Simulation summary

Crystal, Space group, Functional, Result
C6H6Au2N4Sn, C2/c, r²SCAN+rVV10 shifted to the HSE06 gap, refractive index at long wavelengths 1.87; electronic permittivity 3.49; refractive index at 589 nm 1.98; birefringence at long wavelengths 0.177; birefringence at 589 nm 0.243; Abbe number 6.1
KCr3O8, C2/m, r²SCAN+U shifted to the HSE06 gap, refractive index at long wavelengths 2.10; electronic permittivity 4.40; refractive index at 589 nm 2.22; birefringence at long wavelengths 0.047; birefringence at 589 nm 0.088; Abbe number 11
H6K4Ru, "R-3c, rhombohedral", r²SCAN shifted to the HSE06 gap, refractive index at long wavelengths 1.79; electronic permittivity 3.21; refractive index at 589 nm 1.86; birefringence at long wavelengths 0.005; birefringence at 589 nm 0.005; onset of direct absorption at 1 per μm 2.95 eV
Cr2Mg2O7, "C2/m, monoclinic", r²SCAN+U shifted to the HSE06 gap, refractive index at long wavelengths 2.87; electronic permittivity 8.24; birefringence at long wavelengths 1.456; birefringence at 589 nm 2.312; onset of direct absorption at 1 per μm 1.03 eV; computed onset above band gap 0.04 eV
H2MnO6Pu, "Cm, monoclinic", r²SCAN shifted to the HSE06 gap, refractive index at long wavelengths 2.52; electronic permittivity 6.35; refractive index at 589 nm 2.94; birefringence at long wavelengths 0.100; birefringence at 589 nm 0.289; onset of direct absorption at 1 per μm 1.94 eV
AuBa8Bi5, "I-4, tetragonal", r²SCAN+rVV10 shifted to the HSE06 gap, refractive index at long wavelengths 3.40; electronic permittivity 11.6; refractive index at 589 nm 4.01; birefringence at long wavelengths 0.230; birefringence at 589 nm 0.131; onset of direct absorption at 1 per μm 1.17 eV
HRbSi, "P2_1/m, monoclinic", r²SCAN+rVV10 shifted to the HSE06 gap, refractive index at long wavelengths 2.55; electronic permittivity 6.49; refractive index at 589 nm 3.24; birefringence at long wavelengths 0.742; birefringence at 589 nm 1.934; onset of direct absorption at 1 per μm 1.45 eV
potassium scandium tetrafluoride, "C2/m, monoclinic", r²SCAN shifted to the HSE06 gap, refractive index at long wavelengths 1.41; electronic permittivity 2.00; refractive index at 589 nm 1.42; birefringence at long wavelengths 0.027; birefringence at 589 nm 0.028; Abbe number 86